Simulation summary

With MACE-MPA-0 (machine-learned potential), we obtain for WMo2N3 (space group P-6m2) (remark: without LO-TO splitting) a highest phonon wavenumber at q = 0 (without LO–TO splitting) of 643 cm⁻¹. Calculations on La₄Y₂O₉ (lanthanum yttrium oxide) (space group R3) with DFT (PBE) yield a directionally averaged hole effective mass (harmonic mean) of 2.478 m_e. With mBJ, we obtain for YPb2NbO6 (space group P4/mmm) (remark: doubtful) an electron effective mass m* of 0.61 m_e. Calculations on the Pd-Au-Bi compound Pd₂AuBi (space group Fm-3m) with PET-OMAD-S (machine-learned potential) yield a lowest q = 0 optical phonon frequency ν_opt (minus sign if imaginary) of 98.90 cm⁻¹. With DFT (PBEsol), we obtain for MgCd₂ZnO₄ (magnesium cadmium zinc oxide) (space group R3m) an enthalpy of formation of -1.51 eV atom⁻¹. Calculations on CaSrHf₂O₆ (calcium strontium hafnium oxide) (space group P4/mmm) with r2SCAN meta-GGA (remark: doubtful) yield a directionally averaged hole effective mass (harmonic mean) of 1.255 m_e. Calculations on I2 Nb1 O1 (space group C2) with PBE0@PBE yield a calculated minimum vertical band gap of 2.414 eV. With r2SCAN meta-GGA, we obtain for Hf1 O8 Si1 Sn2 (space group Pm) a volume per atom of 11.1 Å³/atom. Calculations on Hg1 Se1 Sn2 Te2 (space group P3m1) with DFT (PBE) (remark: without LO-TO splitting) yield a highest phonon wavenumber at q = 0 (without LO–TO splitting) of 119 cm⁻¹. Calculations on BaMgC2O6 (space group R-3m) (started as R32) with DFT-LDA yield a structural energy difference relative to the R-3m form of 0.00 meV atom⁻¹. With DFT (PBE), we obtain for Ge3 Hf1 O8 (space group Immm) (-0.75% [010] uniaxial strain) a volume per atom of 10.6 Å³/atom. With DFT (PBE), we obtain for the Pd-Pt-Ni compound Pd₂PtNi₅ (space group Cmmm) a net magnetic moment μ of 0.56 Bohr magnetons per atom. With DFT (PBE), we obtain for the Cu-Au-Sn compound CuAuSn (space group I4/mmm) (-1.5% equibiaxial strain in (110)) a strain component in the direction normal to (110) of 1.880 %. With Tersoff (force field), we obtain for Ge1 Si1 (space group R3m) (biaxially strained by +1% in the (0001) plane, cell otherwise fixed) an elastic strain energy of 2.838 meV atom⁻¹ and an avg. in-plane stress (+ = tension) of 2.092 GPa. With PET-MAD-S 1.6 (machine-learned potential), we obtain for LaNbSi₂ (lanthanum niobium silicide) (space group Pmn2₁) an enthalpy of formation of -0.62 eV atom⁻¹. Calculations on CdInAlO4 (space group Imma) (-1.2% biaxial strain in the (001) plane) with DFT (PBE) yield an elastic strain energy of 1.926 meV atom⁻¹ and an avg. in-plane stress (+ = tension) of -1.921 GPa. With DFT-LDA, we obtain for As1 I1 Zn2 (space group R3m) (remark: doubtful: it includes the strain energy of another functional's geometry) an enthalpy of formation of -0.32 eV atom⁻¹. Calculations on the Fe-Ir-Ni compound Fe₂IrNi₅ (space group I4/mmm) with SevenNet-0 (machine-learned potential) yield a lowest q = 0 optical phonon frequency ν_opt (minus sign if imaginary) of 65.77 cm⁻¹. Calculations on InGaAl2O6 (space group R3) with MACE-MPA-0 (machine-learned potential) yield a volume per atom of 10.1 Å³/atom. Calculations on Ag₂FeSnS₄ (silver iron tin sulfide) (space group I-42m) with DFT (PBEsol) yield a ρ of 4.904 g/cm3, a mean NN distance of 2.347 Å, an a of 5.506 Å, a unit cell dimension c of 11.58 Å and a mean Fe-site bond distance (CN = 4) of 2.264 Å. Measurements on it find a density of 4.77 g/cm³ (hocartite, calculated for ideal formula, X-ray cell) and a = 5.74, c = 10.96 Å (hocartite, natural, some Zn on Fe site). With PET-OMat-S (machine-learned potential), we obtain for Al4 As3 P1 (space group I-42m) a bulk modulus K of 71 GPa. Calculations on SnSiO4 (space group Cmmm) (+1.5% biaxial strain in the (001) plane, other dimensions held) with PET-OMat-S (machine-learned potential) yield an elastic strain energy of 6.379 meV atom⁻¹ and an avg. in-plane stress (+ = tension) of 6.378 GPa. Calculations on zinc-blende InN (+2% equibiaxial strain in (111)) with GFN1-xTB (tight binding) yield a lowest q = 0 optical phonon frequency ν_opt (minus sign if imaginary) of 411.1 cm⁻¹. With DFT-LDA, we obtain for Ga3As2Sb (space group P3m1) a volume per atom of 24.1 Å³/atom.